Simulation summary

V5Te8 (P-3m1) was studied in r2SCAN+rVV10, where its closest V–Te contact distance equals 2.74 Å.
Within r2SCAN+rVV10, UHo$_{3}$Tl$_{3}$S$_{8}$ (R-3m) is found to have a closest U–S contact distance of 2.72 Å, a closest Ho–S contact distance of 2.73 Å and a closest Tl–S contact distance of 3.22 Å.
ZnCaSr$_{2}$ (P4/mmm) was studied in DFT (r2SCAN), where its closest Sr–Zn contact distance equals 3.36 Å and its nearest-neighbour spacing d(Ca–Ca) equals 3.95 Å.
Within r2SCAN+rVV10, Ag3Br4 (I41/amd) is found to have a closest Ag–Br contact distance of 2.63 Å.
PuTl$_{2}$F$_{6}$ (P4$_{2}$/mnm) was studied in DFT (r2SCAN), where its closest Pu–F contact distance equals 2.16 Å and its closest Tl–F contact distance equals 2.68 Å.
Lu2Mn2O7 (Fd-3m) was studied in r2SCAN+U, where its closest Mn–O contact distance equals 1.91 Å and its closest Lu–O contact distance equals 2.12 Å.
Within DFT (r2SCAN), Zn$_{6}$ScY$_{5}$ (Cmmm) is found to have a closest Sc–Zn contact distance of 2.95 Å and a closest Y–Zn contact distance of 3.00 Å.
Tb2CuGe4O12 (P-1) was studied in DFT (r2SCAN), where its closest Ge–O contact distance equals 1.73 Å, its closest Cu–O contact distance equals 1.95 Å and its closest Tb–O contact distance equals 2.26 Å.
NaPuP$_{2}$O$_{8}$ (C2/m) was studied in DFT (r2SCAN), where its closest P–O contact distance equals 1.47 Å, its closest Pu–O contact distance equals 2.11 Å and its closest Na–O contact distance equals 2.27 Å.
Within r2SCAN+rVV10, C$_{6}$H$_{15}$BrN$_{3}$NaO$_{3}$ (P31c) is found to have a closest O–H contact distance of 0.98 Å, a closest N–H contact distance of 1.02 Å, a closest C–H contact distance of 1.10 Å, a closest H–Br contact distance of 2.28 Å and a closest Na–O contact distance of 2.39 Å.
V$_{3}$PdS$_{6}$ (P-1) was studied in DFT (r2SCAN), where its closest V–S contact distance equals 2.28 Å and its closest Pd–S contact distance equals 2.42 Å.
VW4Si3 (I4/mcm) was studied in DFT (r2SCAN), where its nearest-neighbour spacing d(Si–Si) equals 2.41 Å, its nearest-neighbour spacing d(V–V) equals 2.41 Å, its closest V–Si contact distance equals 2.52 Å and its closest W–Si contact distance equals 2.55 Å.